ordered ZnS₀.₄Se₀.₄Te₀.₂ (space group #160), +1.5% biaxial strain in the (10-10) plane
functional: HSE12+SOC
computed band gap: 1.08 eV

Ga₄Al₂N₄SbP (space group #8), -1.5% biaxial strain in the (100) plane
functional: r2SCAN
computed band gap: 0.00 eV

BaPtN (space group #131)
functional: HSE06
computed band gap: 0.00 eV

Pb4HgS5 (space group R-3m)
functional: HSE06
computed band gap: 1.01 eV

Sn₄MgSe₂Te₃ (space group #160)
functional: PBEsol
computed band gap: 0.00 eV

CrMn₂Pd (space group #225)
functional: WC
computed band gap: 0.00 eV

MoGeAs (space group #153)
functional: BEEF-vdW
computed band gap: 0.00 eV

AuPt₃ (space group #47)
functional: PBEsol+SOC
computed band gap: 0.00 eV